First-principles data

cluster of 4 W atoms on the clean Ti termination of TiN(111), minimum-energy configuration found, non-reacted with the surface by RPBE (remark: the same calculation in r2SCAN+rVV10 missed its lab check; the program warned about an electronic state; the slab's magnetism may be an artefact) => energy per atom to break the cluster up completely into isolated adatoms on the surface 1.20 eV, binding energy of one atom to the rest of the adsorbed cluster, relative to an isolated adatom (positive if bound) 1.71 eV, energy per atom relative to the bulk metal 1.37 eV, Eb = (E_slab + n E_atom − E_cluster/slab)/n 6.29 eV, fragmentation energy into adsorbed clusters of 2 and 2 atoms 1.57 eV
amorphous Si42C10O64 cell representing H-free SiOC with 9 at.% C, one H2O molecule, most stable site in a single supercell, center 2.31 Å from the nearest unperturbed host atom, shortest guest–host distance d(H–O) = 1.82 Å, static by r2SCAN+rVV10 (remark: the glass is a bond-switching model; for the intact gas, which may also react with the glass) => net charge of the molecule from Bader analysis -0.01 e, r_max (longest bond in the molecule) 0.984 angstrom, max. atomic displ. (host atoms) 0.27 angstrom, glass-network distortion energy ΔE_dist 0.47 eV
gaseous BFCl2, name: dichlorofluoroborane by ωB97M-V//ωB97X-D3(BJ) (remark: not checked against measurements) => EA_ad 0.08 eV, anion vertical electron detachment energy (VEDE) 1.59 eV
low-density a-InGaZnO4 model with ρ = 5.24 g·cm⁻³, O atom (bonded to 4 In and 1 Zn; to 4 In without the defect; 2.81 Å from the defect) at an O vacancy holding one H (charge -1; as H on metal; the missing O was bonded to 1 In and 2 Zn; nearest metals Zn at 1.9 Å, In at 2.4 Å, Zn at 2.8 Å, Ga at 3.2 Å and Ga at 3.4 Å) by HSE06 on r2SCAN geometries (remark: such values missed their lab check; a learned potential made the glass; metals trap two of the electrons, and in HSE06 such forms are almost never as stable as charge +1) => ¹⁷O quadrupole coupling C_Q (eQV_zz/h) 1.25 MHz
an extra Al atom in amorphous Zr41Si11N48, relaxed from the largest voids, mean over sites by RPBE on r2SCAN geometries (remark: the same calculation in r2SCAN missed its lab check; a learned potential made the glass; the glass settled further at some sites; single hops understate the barrier to diffusion) => minimum single-hop barrier 1.30 eV, E_sol at the saddle point of the easiest hop, referenced to bulk Al 1.43 eV
CdI2-type HfS2, tin-for-hafnium substitution (Sn_Hf) by DD-RSH-CAM => d_min(Sn–S), q = 0 2.54 angstrom, displacement of Sn from the lattice site in charge state 0 0.00 angstrom, d_min(Sn–S), q = -1 2.57 angstrom, displacement of Sn from the lattice site in charge state -1 0.00 angstrom, d_min(Sn–S), q = -2 2.61 angstrom, displacement of Sn from the lattice site in charge state -2 0.03 angstrom
entrance-channel complex of the gas-phase IrF6 + SiH3N(CH3)2 → Ir(N(CH3)2)F5 + SiH3F exchange reaction, quartet state by PBE0-D3(BJ)//ωB97X-D3(BJ) (remark: not checked against measurements; strong spin-orbit coupling is left out) => enthalpy relative to the separated reactants at 298 K -118.6 kJ mol⁻¹
one W atom on free-standing monolayer h-BN with a single B vacancy, at 6% biaxial tension by rev-vdW-DF2 on r2SCAN+rVV10 geometries (remark: the same calculation in r2SCAN+rVV10 missed its lab check) => binding energy at the most stable site, relative to the free atom (positive = bound) 11.28 eV, ETS − E_free atom for penetration through the sheet -11.13 eV, ΔE at the most stable site, relative to an adatom on the defect-free sheet -10.78 eV, transition-state energy for passing through the sheet, relative to an adatom on the pristine sheet -10.63 eV
calcium-doped Hf0.5Zr0.5O2 in the polar Pca2_1 phase, Ca on 3.12% of cation sites with compensating V_O on 1.56% of O sites, ε_biax = +1%, (001) film, one Zr16Hf15CaO63 SQS, monodomain, axes: 1 long, 3 along P (P = 0 in fluorite) by DFT-PBEsol (remark: not checked against measurements) => C44 80 GPa, C55 73 GPa, C66 105 GPa
gaseous RuCl(NH2)⁺, quartet, cation of: amidochlororuthenium by B2GP-PLYP-D3(BJ)//ωB97X-D3(BJ) (remark: the doublet is spin-contaminated, so the true gap may differ much) => ΔEel(quartet → doublet) 0.43 eV
NbSi2 in P6222, #180, 0.2 at.% Si-rich by PBEsol + dilute-defect thermodynamics (remark: the same calculation in r2SCAN missed its lab check on diffusion in compounds) => c-axis effective activation energy for diffusion mediated by Si vacancies at 300 °C, E_f + Em 4.42 eV, total effective activation energy Qc for diffusion parallel to the c axis by the Nb antisite/vacancy defect pair at 300 °C, sum of formation and migration terms 10.35 eV, c-axis effective activation energy for diffusion mediated by Nb interstitials at 300 °C, E_f + Em 8.97 eV, c-axis effective activation energy for diffusion mediated by Si interstitials at 300 °C, E_f + Em 2.79 eV
polar orthorhombic (Pca21) Hf0.5Zr0.5O2 with Pb on 6.25% of the cation sites and compensating vacancies on 3.12% of the O sites, stress-free, one quasi-random Hf15Zr15Pb2O62 cell, single domain, axis 1 the long one and 3 along the polarization as counted from fluorite by DFT-HSE06 (remark: not checked against measurements) => C11 325 GPa, C22 353 GPa, C33 350 GPa, C23 112 GPa, C13 89 GPa, C12 115 GPa
dissociative ionization of gaseous Si(NCO)4 to Si(NCO)3⁺ + NCO + 2e⁻ by electron impact by PBE0-D3(BJ)//ωB97X-D3(BJ) (remark: not checked against measurements) => reaction threshold energy from thermochemistry at 0 K 12.53 eV
alpha-Al2O3 in R-3c, #167, complex formed by an interstitial hydrogen atom and a fluorine-for-oxygen substitution (H_i–F_O), charge +1, spin 1/2, about C1 symmetry, nucleus: Al with 5 O at 1.86 to 1.95 Å, 1 H at 1.93 Å and 1 F at 2.03 Å, 1.93 Å from the atom with the most spin by PBEsol on HSE06 geometries (remark: this charge is never the stable one) => ²⁷Al quadrupolar coupling constant 6.73 MHz, Voronoi atomic spin population ρ 0.012 electrons
B-doped wurtzite AlN with B on 16.7% of cation sites, (0001) film, εxx = εyy = -2%, single SQS cell (Al40B8N48), single ferroelectric domain by DFT (LDA) (remark: the same calculation in r2SCAN+rVV10 missed its lab check; linear only in small strains; functionals disagree widely) => d33,eff of a clamped film along the film normal 1.83 pm/V
gaseous Mg(thd), name: (2,2,6,6-tetramethyl-3,5-heptanedionato)magnesium by binary-encounter-Bethe (BEB) theory on Hartree-Fock orbitals with an ωB97M-V threshold (remark: not checked against measurements) => electron-impact ionisation rate coefficient for Maxwellian electrons at kT = 2 eV 2.3e-15 m³/s, electron-impact ionisation rate coefficient for Maxwellian electrons at kT = 3 eV 1e-14 m³/s, electron-impact ionisation rate coefficient for Maxwellian electrons at kT = 5 eV 4.8e-14 m³/s, electron-impact ionisation rate coefficient for Maxwellian electrons at kT = 10 eV 2.2e-13 m³/s